DFT results

## wurtzite GaN [P63mc], Mg on Ga's site next to Sn on Ga's site, in its lowest form at each charge
DD-r2SCAN results
remark: not checked against measurements
relaxation volume (charge 0): 8.9 Å³
slope of the formation energy with tensile biaxial strain in the (001) plane (charge 0): -204 meV/%
slope of the formation energy with tensile strain under uniaxial stress along [100] (charge 0): -69 meV/%

## monoclinic HfO2 [P21/c], Sr on Hf's site next to a vacancy of O, in its lowest form at each charge
DD-r2SCAN results
remark: not checked against measurements
relaxation volume (charge 0): 8.2 Å³
slope of the formation energy with tensile biaxial strain in the (001) plane (charge 0): -162 meV/%
slope of the formation energy with tensile strain under uniaxial stress along [100] (charge 0): -39 meV/%

## β-trisilicon tetranitride [P63/m], Hf–Mg defect pair (HfSi–MgSi), most favourable atomic arrangement for each defect charge
HSE results
remark: not checked against measurements
relaxation volume (charge -1, Fermi level at the valence band top): 19.7 Å³
relaxation volume (charge -1, Fermi level at the conduction band bottom): 17.5 Å³

## TiC (titanium(IV) carbide) [Fm-3m], I interstitial (I_i), ground-state site, kick-out geometry with I on the C site, I neighbors: 6 Ti and 13 C, matrix C shifted off-lattice
r²SCAN results
remark: rough, from a coarse k-mesh
relaxation volume: 29.6 Å³

## TiSi [Pnma], interstitial Br, most stable site, Br takes a site of Si and pushes that atom out, Br next to 5 Ti and 2 Si, host Si displaced off the lattice sites
r²SCAN results
remark: rough, from a coarse k-mesh
relaxation volume: 27.4 Å³

## rutile germanium(IV) oxide [P42/mnm], Au interstitial (Au_i), minimum-energy geometry along the jump path
GGA-PBEsol results
remark: not checked against measurements
relaxation volume (charge +3, Fermi level at the valence band top): 26.1 Å³
relaxation volume (charge +3, Fermi level at the conduction band bottom): 50.8 Å³

## BN (boron nitride) [F-43m], Cr interstitial (Cr_i), minimum-energy geometry along the jump path
GGA-PBEsol results
remark: not checked against measurements
relaxation volume (charge 0): 16.7 Å³

## 4H-SiC [P63mc], Be on Si's site next to vanadium (V, which isn't a vacancy) on Si's site, in its lowest form at each charge
DD-r2SCAN results
remark: not checked against measurements
relaxation volume (charge 0): 1.6 Å³
slope of the formation energy with tensile biaxial strain in the (001) plane (charge 0): -72 meV/%
slope of the formation energy with tensile strain under uniaxial stress along [100] (charge 0, minimum over orientations): -38 meV/%
slope of the formation energy with tensile strain under uniaxial stress along [100] (charge 0, maximum over orientations): -19 meV/%

## theta-aluminum(III) oxide, S interstitial (S_i), minimum-energy geometry along the jump path
HSE results
remark: not checked against measurements
relaxation volume (charge -2, Fermi level at the valence band top): 18.1 Å³
relaxation volume (charge -2, Fermi level at the conduction band bottom): 3.5 Å³

## cubic diindium trioxide, C–Ga defect pair (CO–GaIn), most favourable atomic arrangement for each defect charge
DD-r2SCAN results
remark: not checked against measurements
relaxation volume (charge +2, Fermi level at the valence band top): 9.5 Å³
relaxation volume (charge +2, Fermi level at the conduction band bottom): 20.9 Å³
slope of the formation energy with tensile biaxial strain in the (001) plane (charge +2, Fermi level at the valence band top, minimum over orientations): -200 meV/%
slope of the formation energy with tensile biaxial strain in the (001) plane (charge +2, Fermi level at the valence band top, maximum over orientations): 69 meV/%
slope of the formation energy with tensile strain under uniaxial stress along [110] (charge +2, Fermi level at the valence band top, minimum over orientations): -98 meV/%
slope of the formation energy with tensile strain under uniaxial stress along [110] (charge +2, Fermi level at the valence band top, maximum over orientations): 64 meV/%

## YAl3 [P63/mmc], C–vacancy defect pair (C_i–V_Y)
r²SCAN results
remark: probably only metastable against splitting into two defects; another form has nearly the same energy
relaxation volume (288-site supercell): -3.5 Å³
distance from the defect atom to the nearest Al atom: 1.95 Å
distance from the C defect atom to the center of the vacant site: 2.33 Å
Bader charge of the C defect atom: -2.62 e

## diamond-cubic Ge [Fd-3m], B on Ge's site next to interstitial Li, in its lowest form at each charge
r²SCAN results
relaxation volume (charge 0): -14.3 Å³
slope of the formation energy with tensile biaxial strain in the (001) plane (charge 0): 84 meV/%
slope of the formation energy with tensile strain under uniaxial stress along [110] (charge 0, minimum over orientations): 36 meV/%
slope of the formation energy with tensile strain under uniaxial stress along [110] (charge 0, maximum over orientations): 46 meV/%

## Ni3Al (trinickel aluminide) [Pm-3m], N hopping between interstitial positions, at the highest-energy saddle point for 3D diffusion, N coordinated by 3 Ni and 1 Al
r²SCAN results
remark: run without spin, though r2SCAN would give the crystal moments; rough, from a coarse k-mesh
relaxation volume: 11.2 Å³

## monoclinic gallium sesquioxide, Li–Zr defect pair (LiGa–ZrGa), most favourable atomic arrangement for each defect charge
DD-r2SCAN results
remark: not checked against measurements
relaxation volume (charge 0): 8.6 Å³

## ZrSiO4 (zirconium(IV) silicate) [I41/amd], Y–H defect pair (Y_Zr–H_i), most favourable atomic arrangement for each defect charge
DD-r2SCAN results
remark: the pair may not be bound; not checked against measurements
relaxation volume (charge -2, Fermi level at the valence band top): 11.4 Å³
relaxation volume (charge -2, Fermi level at the conduction band bottom): 2.8 Å³
slope of the formation energy with tensile biaxial strain in the (001) plane (charge -2, Fermi level at the valence band top): -141 meV/%
slope of the formation energy with tensile strain under uniaxial stress along [100] (charge -2, Fermi level at the valence band top, minimum over orientations): -95 meV/%
slope of the formation energy with tensile strain under uniaxial stress along [100] (charge -2, Fermi level at the valence band top, maximum over orientations): -39 meV/%

## zinc-blende ZnS [F-43m], Au on Zn's site, in its lowest form at each charge
HSE results
remark: not checked against measurements
relaxation volume (charge 0): 5.3 Å³
slope of the formation energy with tensile biaxial strain in the (001) plane (charge 0, minimum over orientations): -77 meV/%
slope of the formation energy with tensile biaxial strain in the (001) plane (charge 0, maximum over orientations): 8 meV/%
slope of the formation energy with tensile strain under uniaxial stress along [110] (charge 0, minimum over orientations): -47 meV/%
slope of the formation energy with tensile strain under uniaxial stress along [110] (charge 0, maximum over orientations): 9 meV/%

## hexagonal lanthanum sesquioxide [P-3m1], Y–Y defect pair (YLa–YLa), most favourable atomic arrangement for each defect charge
r²SCAN results
remark: not checked against measurements
relaxation volume (charge -1, Fermi level at the valence band top): -12.3 Å³
relaxation volume (charge -1, Fermi level at the conduction band bottom): -12.6 Å³

## cubic BAs [F-43m], interstitial Mn, in the lowest form on its migration path
r²SCAN results
remark: not checked against measurements
relaxation volume (charge +1, Fermi level at the valence band top): 13.1 Å³
relaxation volume (charge +1, Fermi level at the conduction band bottom): 11.9 Å³

## HfZrO4 [Pc], Ga on Hf's site next to Ti on Hf's site, an ordered alloy, in its lowest form at each charge
HSE results
remark: the pair may not be bound; not checked against measurements
relaxation volume (charge -3, Fermi level at the valence band top): 4.9 Å³
relaxation volume (charge -3, Fermi level at the conduction band bottom): -0.3 Å³

## wurtzite AlN [P63mc], O on N's site next to Sc on Al's site, in its lowest form at each charge
HSE results
remark: not checked against measurements
relaxation volume (charge +1, Fermi level at the valence band top): 5.5 Å³
relaxation volume (charge +1, Fermi level at the conduction band bottom): 12.5 Å³
slope of the formation energy with tensile biaxial strain in the (001) plane (charge +1, Fermi level at the valence band top): -69 meV/%
slope of the formation energy with tensile strain under uniaxial stress along [100] (charge +1, Fermi level at the valence band top, minimum over orientations): -34 meV/%
slope of the formation energy with tensile strain under uniaxial stress along [100] (charge +1, Fermi level at the valence band top, maximum over orientations): -5 meV/%

## monoclinic zirconium(IV) oxide, Ta–Y defect pair (TaZr–YZr), most favourable atomic arrangement for each defect charge
HSE results
remark: not checked against measurements
relaxation volume (charge +1, Fermi level at the valence band top): 3.1 Å³
relaxation volume (charge +1, Fermi level at the conduction band bottom): 2.5 Å³

## Ta2C (ditantalum carbide) [P-3m1], O interstitial (O_i), other low-energy O position, 6 Ta + 2 C coordination, distance to nearest ideal Ta site 2.17 Å
r²SCAN results
remark: rough, from a coarse k-mesh
relaxation volume: 2.5 Å³

## PtAl2 (platinum dialuminide) [Fm-3m], Ar hopping between interstitial positions, kick-out geometry at rest (Ar replaces Pt, which is ejected), at the highest saddle point of 3D diffusion, nearest neighbours 2 Pt + 4 Al, Al host atoms relaxed off their sites
r²SCAN results
remark: rough, from a coarse k-mesh
relaxation volume: 22.0 Å³

## cubic diamond (carbon), Mg–Mg defect pair (MgC–MgC), most favourable atomic arrangement for each defect charge
r²SCAN results
relaxation volume (charge -2, Fermi level at the valence band top): 18.1 Å³
relaxation volume (charge -2, Fermi level at the conduction band bottom): 16.5 Å³
slope of the formation energy with tensile biaxial strain in the (001) plane (charge -2, Fermi level at the valence band top): -910 meV/%
slope of the formation energy with tensile strain under uniaxial stress along [110] (charge -2, Fermi level at the valence band top, minimum over orientations): -591 meV/%
slope of the formation energy with tensile strain under uniaxial stress along [110] (charge -2, Fermi level at the valence band top, maximum over orientations): -308 meV/%

## MgO (magnesium monoxide) [Fm-3m], B–Na defect pair (BMg–NaMg), most favourable atomic arrangement for each defect charge
r²SCAN results
remark: not checked against measurements
relaxation volume (charge +1, Fermi level at the valence band top): 8.0 Å³
relaxation volume (charge +1, Fermi level at the conduction band bottom): 17.8 Å³

## cubic gallium monoarsenide, Ga on the As site (GaAs), most favourable atomic arrangement for each defect charge
r²SCAN results
relaxation volume (charge -1, Fermi level at the valence band top): 4.4 Å³
relaxation volume (charge -1, Fermi level at the conduction band bottom): -13.4 Å³
slope of the formation energy with tensile biaxial strain in the (001) plane (charge -1, Fermi level at the valence band top): -23 meV/%
slope of the formation energy with tensile strain under uniaxial stress along [110] (charge -1, Fermi level at the valence band top, minimum over orientations): -32 meV/%
slope of the formation energy with tensile strain under uniaxial stress along [110] (charge -1, Fermi level at the valence band top, maximum over orientations): 9 meV/%

## quartz (silicon(IV) oxide) [P3221], C–Ge defect pair (CO–GeSi), most favourable atomic arrangement for each defect charge
r²SCAN results
remark: not checked against measurements
relaxation volume (charge 0): 13.8 Å³

## cubic indium monophosphide [F-43m], Be–P defect pair (BeIn–PIn), most favourable atomic arrangement for each defect charge
r²SCAN results
relaxation volume (charge 0): -35.9 Å³
slope of the formation energy with tensile biaxial strain in the (001) plane (charge 0, minimum over orientations): 133 meV/%
slope of the formation energy with tensile biaxial strain in the (001) plane (charge 0, maximum over orientations): 142 meV/%
slope of the formation energy with tensile strain under uniaxial stress along [110] (charge 0, minimum over orientations): 32 meV/%
slope of the formation energy with tensile strain under uniaxial stress along [110] (charge 0, maximum over orientations): 100 meV/%

## Si2N2O (disilicon dinitride oxide) [Cmc21], C interstitial (C_i), minimum-energy geometry along the jump path
HSE results
remark: a rival form or path lies close; not checked against measurements
relaxation volume (charge 0): 6.9 Å³

## CuAu-I ordered In0.5Ga0.5As [P-4m2], Be–vacancy defect pair (BeGa–VAs), chemically ordered alloy, most stable configuration at every charge state
HSE results
remark: not checked against measurements
relaxation volume (charge +2, Fermi level at the valence band top): 12.8 Å³
relaxation volume (charge +2, Fermi level at the conduction band bottom): 46.1 Å³
slope of the formation energy with tensile biaxial strain in the (001) plane (charge +2, Fermi level at the valence band top): -125 meV/%
slope of the formation energy with tensile strain under uniaxial stress along [100] of the tetragonal cell (charge +2, Fermi level at the valence band top, minimum over orientations): -101 meV/%
slope of the formation energy with tensile strain under uniaxial stress along [100] of the tetragonal cell (charge +2, Fermi level at the valence band top, maximum over orientations): -21 meV/%

## Ni2Si (dinickel silicide) [Pnma], C–vacancy defect pair (C_i–V_Ni), Ni vacancy (4c, nearest neighbour Si at 2.32 Å)
r²SCAN results
relaxation volume (192-site supercell): 5.4 Å³
distance from the defect atom to the nearest Si atom: 1.78 Å
distance from the C defect atom to the center of the vacant site: 1.71 Å
Bader charge of the C defect atom: -1.98 e

## zinc-blende aluminium arsenide, Cr substitutional on Al (CrAl), most favourable atomic arrangement for each defect charge
DD-r2SCAN results
remark: not checked against measurements
relaxation volume (charge +1, Fermi level at the valence band top): 0.2 Å³
relaxation volume (charge +1, Fermi level at the conduction band bottom): -2.8 Å³
slope of the formation energy with tensile biaxial strain in the (001) plane (charge +1, Fermi level at the valence band top): -1 meV/%
slope of the formation energy with tensile strain under uniaxial stress along [110] (charge +1, Fermi level at the valence band top): 0 meV/%